The etch step (*Ge)2(*GeH)Ge(SH) + HF(g) → (*Ge)2GeF(SH) + *GeH2 (HF breaking the Ge-Ge dimer bond) on Ge(100)-(2×1), with one SH and one H on each dimer, and every SH on the same side of the row (at a site where one Ge atom starts bonded to S at 2.26, Ge at 2.45, Ge at 2.46, Ge at 2.50 Å, 1.28 nm² cell) was studied in r²SCAN+rVV10, where its interatomic Ge-F distance in the activated complex (bond made by the reaction) equals 2.34 Å, its interatomic Ge-H distance in the activated complex (bond made by the reaction) equals 1.99 Å, its r(F-H) at the TS, bond broken equals 1.02 Å, its Ge–Ge distance at the saddle point, bond broken by the reaction equals 3.53 Å and its lower-bound estimate of the imaginary harmonic frequency at the transition state equals 170 cm^-1.